First-principles data

Zn4Pb3Se3Te4 (space group R3m) | PET-MAD-S 1.6 (machine-learned potential) | lowest ω_opt(Γ) (< 0 if imaginary): -32.04 cm⁻¹